An O atom (bonded to 1 In, 1 Ga and 2 Zn; 2.77 Å from the defect) at interstitial H (charge -1; as H on metal; nearest metals Ga at 1.7 Å, Zn at 1.7 Å, Ga at 2.5 Å, Zn at 2.7 Å and Ga at 3.0 Å) in amorphous mixed oxide of indium, gallium and zinc in the atomic proportions 1:2:1 was studied in LAK on r2SCAN geometries (remark: such values missed their lab check; a learned potential made the glass; usually not the lowest form at this charge; includes a lasting rearrangement of the glass), where its quadrupole coupling C_Q of ¹⁷O equals -2.31 MHz.
Ti on Hf's site in a stack of orthorhombic Hf0.5Zr0.5O2 between TiN(111) electrodes with 5.6 more O per nm² (3.0 Å from the electrode's outer plane at interface 1, in the orthorhombic Hf0.5Zr0.5O2, at a site bonded to 7 O, 6.3×10¹³ per cm²) was studied in hybrid DFT (HSE06) (remark: one site in one model; includes a false magnetism of the electrode; only its sign was checked against measurements), where its shift of the electron barrier (positive if the effective work function rises) equals 0.15 eV.
An Os substitutional on Zr in monoclinic ZrO₂ [P2₁/c, monoclinic] (in its lowest form at each charge) was studied in DD-r2SCAN (remark: the supercell may bias an open shell's anisotropy; not checked against measurements), where its slope of the formation energy with tensile biaxial strain in the (001) plane (charge -1, Fermi level at the valence band top) equals 22 meV/% and its slope of the formation energy with tensile strain under uniaxial stress along [100] (charge -1, Fermi level at the valence band top) equals -56 meV/%.
gaseous Rh(iPr-amd)⁻ (quartet, anion of: (N,N'-diisopropylacetamidinato)rhodium) was studied in B2GP-PLYP-D3(BJ)//ωB97X-D3(BJ) (remark: the doublet is spin-contaminated, so the true gap may differ much; a ground state's spin is unsure), where its electronic energy of the doublet relative to the quartet equals 0.12 eV.
A Cl substitutional in diamond (C) (in the growth that favours it most, with chemical potentials relative to the elements of -1.2 eV for Cl and 0.12 eV for C) was studied in r2SCAN with HSE06 band edges (remark: the defect may not keep this charge in a larger cell; an unsure finite-size correction; not checked against measurements), where its formation energy with Fermi level at valence band top (charge -3) equals 31.59 eV.
Within DFT (LDA), Ruddlesden-Popper Sr5Ti4O13 ((001) film clamped to the lattice of SrVO3, space group Ccce, the ideal Ruddlesden-Popper cell's axes a ≤ b, single domain at 0 K and fixed strain) (remark: the same calculation in r2SCAN+rVV10 missed its lab check) is found to have a permittivity between fields of ±1 MV/cm (normal to the film) of 59.7, a polarization induced by 1 MV/cm (normal to the film) of 5.19 μC/cm² and an energy density stored at 1 MV/cm (normal to the film) of 2.59 J/cm³.
A Ba substitutional on Hf in monoclinic HfO₂ [P2₁/c, monoclinic] (net spin 1 μB at charge -1 and 0 μB at charge -2) was studied in HISS (remark: one charge is never the lowest (negative U); such values missed their lab check), where its vertical emission energy if radiative (electron capture at charge -1) equals 2.80 eV and its vertical photoionization energy (electron release from charge -2) equals 5.97 eV.
Within r2SCAN-D4//ωB97X-D3(BJ), the gas-phase dissociative ionization e⁻ + MoCl3(OMe) → MoCl2(OMe)⁺ + Cl + 2 e⁻ (remark: not checked against measurements) is found to have a thermochemical threshold energy at 0 K of 11.40 eV.
Within DFT (PBEsol), the band of the Si-O stretch of O bonded to Hf and Si (mixed with the Hf-O stretch of O bonded to Hf and Si; one mode per cell) at the reacting site before the step O-HfCl3* + NH3 → O-HfCl2(NH2)* + HCl (earlier: HfCl4 binds at O-H and loses Cl as HCl) on (101) surface of α-cristobalite SiO₂ with 4.9 Q³ silanols/nm² (1.6 nm² cell) (remark: not checked against measurements) is found to have an infrared intensity (per cell, field normal to the surface) of 340 km/mol.
Within CCSD(T)//ωB97X-D3(BJ), the reaction RuOCl(g) + e⁻ → RuCl⁺(g) + O(g) + 2e⁻ (remark: not checked against measurements; some of this molecule's thresholds have a large triples correction; a ground state's spin is unsure) is found to have a thermochemical threshold energy at 0 K of 12.93 eV.
Within LAK, LuRu2Si2 [I4/mmm] (r2SCAN structure) is found to have a ballistic conductance per area (across the (001) plane) of 0.669 ×10¹⁵ S/m², a ballistic conductance per area (across the (100) plane) of 0.544 ×10¹⁵ S/m², a ballistic conductance per area (across the (110) plane) of 0.509 ×10¹⁵ S/m², a ballistic conductance per area (across the (101) plane) of 0.570 ×10¹⁵ S/m² and a ballistic conductance per area (across the (111) plane) of 0.514 ×10¹⁵ S/m².
epsilon-TiO was studied in RPBE//rev-vdW-DF2 (remark: not checked against measurements), where its harmonic enthalpy of formation at 298 K (from solid Ti and O2 gas at 1 bar) equals -2.342 eV/atom.
Within HSE06 on r2SCAN geometries, a Zn atom (neighbours O at 1.96, 2.03 and 2.06 Å; nearest metal Zn at 2.55 Å; 4.14 Å from the defect) at an O vacancy holding one H (charge 0; as H on metal; the missing O was bonded to 1 Ga and 2 Zn; nearest metals Ga at 1.6 Å, Zn at 2.1 Å, Zn at 2.9 Å, Zn at 3.1 Å and Zn at 3.5 Å) in amorphous gallium zinc oxide with an atomic Ga:Zn ratio of 1:5 (remark: a learned potential made the glass; this form is never the stable one in HSE06) is found to have a net s spin on the atom (in its PAW sphere) of 0.063 electrons, a net p spin on the atom (in its PAW sphere) of 0.056 electrons and a net d spin on the atom (in its PAW sphere) of 0.012 electrons.
the gas-phase reaction Sn(iPr)(NMe2)3 → Sn(NMe2)3 + iPr was studied in CCSD(T)//PBE0-D3(BJ), where its bond dissociation enthalpy at 298 K equals 239.8 kJ/mol.
Within DFT (r2SCAN), ordered Ge-for-Si substitution (1 per 16 Si sites) in Si [Fd3̄m, cubic] (neutral Si15Ge cell of symmetry F-43m, in tension along [111], other stresses relaxed) is found to have a volume change (at 1% tensile strain) of 0.7 %, a volume change (at 2.5% tensile strain) of 1.7 %, a volume change (at 5% tensile strain) of 3.5 %, a volume change (at 7.5% tensile strain) of 5.4 %, a volume change (at 10% tensile strain) of 7.4 % and a volume change (at 12.5% tensile strain) of 9.5 %.
An O atom (bonded to 2 In, 1 Ga and 1 Zn at 1.85 to 2.32 Å) in a-InGaZnO₄ (low density, 5.53 g/cc) (defect-free, quenched sample 5) was studied in HSE06 on r2SCAN geometries (remark: such values missed their lab check; a learned potential made the glass; the sign means little, as η is near 1), where its quadrupole coupling C_Q of ¹⁷O equals 2.46 MHz.
yttrium-doped tetragonal ZrO₂ (space group P42/nmc) with Y on 12.5% of its cation sites and compensating vacancies on 3.12% of its O sites (stress-free, one quasi-random Zr28Y4O62 cell) was studied in DFT (LDA), where its shortest edge of the pseudocubic cell equals 5.066 Å, its middle edge of the pseudocubic cell equals 5.070 Å and its longest edge of the pseudocubic cell equals 5.087 Å.
Within hybrid DFT (HSE06), an O vacancy near the interface of HfO₂/SiO₂ on the (001) surface of Si (0.1 Å into the amorphous SiO2 from interface 1, the upper (001) face of Si against SiO2, at a site bonded to 2 Si) (remark: one site in one model) is found to have a net spin moment (charge state 0) of 0.00 μB and a shortest distance across the vacancy, Si-Si (charge state 0) of 2.49 Å.
Within r2SCAN-D4//ωB97X-D3(BJ), gaseous SiMe2(iBu) (name: isobutyldimethylsilicon) (remark: this method's mean absolute error is over its lab check's limit) is found to have an adiabatic electron affinity of 0.79 eV.
the gas-phase reaction Mo(NEt2)6 + H2O → Mo(NEt2)5(OH) + HNEt2 was studied in ωB97M(2)//PBE0-D3(BJ) (remark: not checked against measurements; a species has a lower, rearranged form), where its reaction enthalpy at 298 K equals -50.4 kJ/mol.
The reaction O-H* + TiCl4 → O-TiCl3* + HCl (first ligand exchange) on hydroxylated wurtzite ZnO(10-10), with 3.0 terminal OH, 3.0 bridging OH and 3.0 H2O per nm² (1.34 nm² cell) was studied in transition-state theory on rev-vdW-DF2//r2SCAN+rVV10 (remark: r2SCAN+rVV10 missed its lab check on barriers; a lower path may exist; other bonds change too), where its log10 of the rate of crossing the barrier in s⁻¹ (from the gas at 1 Torr, per free site, 400 °C) equals 4.4, its log10 of the rate constant of crossing the barrier in s⁻¹ (from the adsorbed state, 100 °C) equals 3.7, its log10 of the rate constant of crossing the barrier in s⁻¹ (from the adsorbed state, 200 °C) equals 5.7, its log10 of the rate constant of crossing the barrier in s⁻¹ (from the adsorbed state, 300 °C) equals 7.0 and its log10 of the rate constant of crossing the barrier in s⁻¹ (from the adsorbed state, 400 °C) equals 7.9.
Within transition-state theory on RPBE with r2SCAN+rVV10's prefactor, a single Ru adatom on Mo(110) with Zn in a quarter of its top layer (remark: not checked against measurements; the added element's arrangement is assumed; the prefactor is assumed, and may be tenfold off) is found to have a rate per path of exchange with a surface atom (25 °C) of 0.00072 s⁻¹, a rate per path of exchange with a surface atom (100 °C) of 0.88 s⁻¹, a rate per path of exchange with a surface atom (250 °C) of 3000 s⁻¹ and a rate per path of exchange with a surface atom (400 °C) of 270000 s⁻¹.
an isolated pair of neutral Be and B atoms (lowest electronic state found, relative to the separate atoms) was studied in scalar-relativistic Hartree-Fock (remark: not checked against measurements), where its interaction energy (0.6 Å apart) equals 48.63 eV, its interaction energy (0.7 Å apart) equals 33.30 eV, its interaction energy (0.8 Å apart) equals 23.63 eV, its interaction energy (0.9 Å apart) equals 16.75 eV, its interaction energy (1 Å apart) equals 11.66 eV and its interaction energy (1.1 Å apart) equals 7.444 eV.
Within optB88-vdW//rev-vdW-DF2, CH₂NH₂(a) → CHNH₂(a) + H(a) on the Al-terminated (110) face of Al₃Ta (remark: the same calculation in rev-vdW-DF2 missed its lab check) is found to have an activation barrier from the adsorbed reactant of 1.60 eV.
Within PBE0-D3(BJ), gaseous SnCl2(NH2Me) is found to have a dipole moment of 5.79 D, a HOMO energy of -7.12 eV, a calculated HOMO-LUMO gap of 5.81 eV, a zero-point energy of 182.5 kJ/mol, a standard entropy at 298 K of 396 J/(mol K) and a harmonic wavenumber of the strongest infrared band of 307 cm-1.
A Zn atom (bonded to 1 F at 1.96 Å and 3 O at 2.02 to 2.04 Å; bonded to the added F; 2.3 Å into the amorphous InGa3Zn2O8 from the interface) at an O vacancy with added F (charge +1; 0.8 Å into the amorphous InGa3Zn2O8 from the interface) in a stack of a-HfO₂/a-InGa₃Zn₂O₈ stack was studied in r2SCAN ΔSCF on HSE06 geometries (remark: atoms' shifts narrowly missed their lab check; one small model of the interface; includes a wider rearrangement of the stack), where its core-level Zn 2p binding-energy shift (relative to the mean line inside the amorphous InGa3Zn2O8 without the defect) equals 0.65 eV.
The reaction [C2H5O]* + HfCl4 → Cl* + [C2H5O]HfCl3 at a full inhibitor layer of ethanol (bound by EtOH → C2H5O* + ½ H2; 6.7 per nm²), less one molecule per cell, on bare TiN(100) surface (1.78 nm² cell) was studied in r2SCAN+rVV10 (remark: not checked against measurements; in the adsorbed product the ligand only bridges to the surface), where its reaction energy (from the separated reactants to the adsorbed products) equals -1.49 eV.
The reaction SiH3CH3(g) → SiH2CH3* + H* (dissociative adsorption) at the two atoms of one dimer (bare Si and bare Si) on clean Si(001)-(2×1) with a subsurface As atom under the reaction site (2.36 nm² cell) was studied in rev-vdW-DF2//r2SCAN+rVV10 (remark: r2SCAN+rVV10 missed its lab check on barriers), where its transition-state energy (relative to the separated reactants) equals -0.08 eV and its reverse barrier equals 1.90 eV.
(Zr_MoV_Se) pair in suspended monolayer 2H-MoSe₂ was studied in hybrid DFT (HSE06) (remark: a lower bound, as the guest's own compounds aren't counted; not checked against measurements), where its formation energy when neutral (Mo-rich, with Zr from hcp Zr) equals 0.74 eV and its formation energy when neutral (Se-rich, with Zr from hcp Zr) equals -0.42 eV.
gaseous IrCp(C2Me2)(CO) (name: (2-butyne)(carbonyl)(cyclopentadienyl)iridium) was studied in binary-encounter-Bethe (BEB) theory on Hartree-Fock orbitals with an ωB97M-V threshold (remark: not checked against measurements; Hartree-Fock's electronic state may differ from DFT's), where its electron-impact ionization rate coefficient (Maxwellian electrons, kT = 2 eV) equals 1.3e-15 m³/s, its electron-impact ionization rate coefficient (Maxwellian electrons, kT = 3 eV) equals 8e-15 m³/s, its electron-impact ionization rate coefficient (Maxwellian electrons, kT = 5 eV) equals 4.3e-14 m³/s and its electron-impact ionization rate coefficient (Maxwellian electrons, kT = 10 eV) equals 2e-13 m³/s.
Within RPBE//rev-vdW-DF2, SiCl₃I(a) → SiCl₃(a) + I(a) on the (110) face of CsCl-prototype RuSi terminated by both Ru and Si (remark: the reactant is unbound in this method, so this means little) is found to have an activation barrier from the adsorbed reactant of 0.64 eV.
SiF* + H* → HF* + Si* on an Co/Si-terminated CoSi(100) slab was studied in optB88-vdW//rev-vdW-DF2 (remark: the same calculation in rev-vdW-DF2 missed its lab check), where its activation barrier from the separately adsorbed reactants equals 1.54 eV.